{"formula": "Sn2SiGe5", "sg": "Cm", "case": "+1% biaxial strain in the (001) plane", "xc": "PET-MAD-S 1.6 (machine-learned potential)", "strain energy [meV/atom]": 1.670, "mean in-plane stress (negative in compression) [GPa]": 1.047}
{"formula": "hexagonal LaCu2Si3 (lanthanum copper silicide)", "sg": "P6/mmm, No. 191", "xc": "DFT-PBEsol", "remark": "without LO-TO splitting", "highest phonon wavenumber at q = 0 (without LO–TO splitting) [1/cm]": 366}
{"formula": "trigonal ordered Hf0.75Ti0.25P", "sg": "P3m1, No. 156", "xc": "DFT-PBEsol", "average volume per atom [Å^3/atom]": 17}
{"formula": "tetragonal YPd2Si2 (yttrium palladium silicide)", "sg": "I4/mmm, No. 139", "xc": "DFT-PBEsol", "average volume per atom [Å^3/atom]": 17}
{"formula": "Sr2ZrSnO6", "sg": "C2/m", "xc": "DFT-PBEsol", "remark": "without LO-TO splitting", "highest phonon wavenumber at q = 0 (without LO–TO splitting) [1/cm]": 767}
{"formula": "Cu2GaBS4", "sg": "I-4", "xc": "DFT (r2SCAN)", "average volume per atom [Å^3/atom]": 16}
{"formula": "monoclinic CaCdVO4 (calcium cadmium vanadium oxide)", "sg": "Cm, No. 8", "xc": "DFT (LDA)", "remark": "doubtful: it includes the strain energy of another functional's geometry", "formation energy per atom [eV/atom]": -2.2}
{"formula": "InAl3SbAs3", "sg": "P3m1", "xc": "hybrid DFT (HSE06)", "calculated band gap [eV]": 1.1}